Task: estimate the hybrid DFT (HSE06) result for an oxygen vacancy complexed with nitrogen at the oxygen position in α-Al₂O₃ in No. 167 (charge 0, spin 1/2, about C1 symmetry, nucleus: Al with 5 O at 1.87 to 2.04 Å and 1 N at 1.88 Å, 5.76 Å from the atom with the most spin) (remark: the isotropic part lacks core polarization).
Answer: smallest-magnitude principal component of A(²⁷Al) 24.8 MHz, intermediate-magnitude principal component of A(²⁷Al) 24.9 MHz and largest-magnitude principal value of the ²⁷Al hyperfine tensor 29.6 MHz

Q: What does hybrid DFT (HSE06) give for C on Al's site in wurtzite AlN in P63mc (charge +2, spin 1/2, about Cs symmetry, nucleus: Al with 4 N at 1.89 to 1.90 Å, 4.61 Å from the atom with the most spin, mean of 2 alike) (remark: the isotropic part lacks core polarization)?
A: The smallest-magnitude principal component of A(²⁷Al) is 3.34 MHz, the intermediate-magnitude principal component of A(²⁷Al) is 3.36 MHz and the largest-magnitude principal value of the ²⁷Al hyperfine tensor is 6.83 MHz.